Calculated properties

Formula & Space group & Case & Method & Remark & Result \\
\hline
SrZn2N2 & P2/m & (110) slab, film thickness 7.6 Å & DFT-PBEsol & doubtful & work function 3.50 eV \\
CuInP2Se6 & P-31c & isolated sheet, 1L & PBE+D3 & doubtful: it includes the strain energy of another functional's geometry & ΔHf -0.15 eV per atom \\
ZrNbCN & P3m1 & (11-20) slab, film thickness 9.4 Å & DFT-PBE & - & electronic density of states near the Fermi level (within about 0.2 eV) 0.489 states/eV per atom \\
MgHfTa2O8 & C2 & point defect Mg_Ta^× (site 1 of 2), 24-atom cell, μi = μi(pure element) & PW91 & doubtful: it includes the strain energy of another functional's geometry & formation energy E_f 8.12 eV \\
H4MnO2BrCl & Cm & - & TPSS & doubtful: it includes the strain energy of another functional's geometry & mixing energy relative to H4MnO2Cl2 and H4MnO2Br2 in the C2/m structure 2.932 meV/atom \\
CuFeHf2O6 & R3 & point defect v_O^× (3-fold site), 40 atoms/cell & DFT-PBE & - & total magnetization of the cell 18 μB; maximum local spin moment 3.656 μB \\
InBiSb2Se2Te4 & Pm & - & DFT-PBE & - & volume per atom 33.3 Å³ per atom \\
vacancy-ordered double perovskite Cs2PbCl6 & Fm-3m & (110) slab, film thickness 7.7 Å & DFT-PBE & - & specific surface energy 0.07 J m-2 \\